YSc3Ni4 in R-3m, (10-10) surface, 6.4 Å film by DFT (PBEsol) => E_vac − EF 3.30 eV
Al1 C1 Zr3 in Cmcm by BEEF-vdW => DOS within ~0.4 eV of EF 0.715 states/eV per atom
CuAsSe in Pnma by optPBE-vdW => DOS within ~0.4 eV of EF 0.166 states/eV per atom
Au1 La2 Pd3 Sb4 in C222, arsenic substitutional on antimony (AsSb) (site 2 of 3), site fraction 1/12 by DFT (PBEsol) => DOS within ~0.4 eV of EF 0.375 states/eV per atom